Computed values

[rev-vdW-DF2] MoO2(acac)2 adsorbed on Mo(321) precovered with 5.4 CO per nm², 1.67 nm² cell, acac: acetylacetonate: shortest bond from adsorbate Mo to surface Mo = 2.66 Å, shortest bond from adsorbate O to surface Mo = 1.99 Å, shortest bond from adsorbate C to surface Mo = 2.20 Å, shortest bond from adsorbate H to surface Mo = 2.03 Å, longest C-C bond length within the adsorbate = 1.53 Å, longest Mo-O bond length within the adsorbate = 2.13 Å